With HSE06 on r²SCAN geometries, we obtain for a Zn atom (bonded to 3 O; to 4 O without the defect; 2.40 Å from the defect) at an O vacancy (charge +2; the missing O was bonded to 4 Zn; nearest metals Zn at 2.3 Å, Zn at 2.4 Å, Zn at 2.4 Å, Zn at 3.3 Å and Zn at 3.4 Å) in amorphous InGaZnO$_{4}$ (remark: such values missed their lab check; a learned potential made the glass) a quadrupole coupling C_Q of ⁶⁷Zn of 57.2 MHz. With r²SCAN+rVV10//rev-vdW-DF2, we obtain for SiCl$_{4}$* → SiCl$_{3}$* + Cl* on Si-terminated TaSi$_{2}$(10-12) with 7.9 Cl nm⁻² preadsorbed (simulation cell of 1.53 nm² in the surface plane) (remark: the same calculation in rev-vdW-DF2 missed its lab check on clean surfaces' barriers; the surface itself rearranges; the layer rearranges into a lower form than its reference; the layer has a lower arrangement that the search missed; the barrier may be too high, as the path starts above the reactants' lowest state; counts from the reactant's rearranged layer; the top may be too high, as its layer is in a higher form than the reactant's; may include a further rebuilding of the surface; DFT didn't follow the whole path) an activation barrier from the adsorbed reactant of 2.50 eV.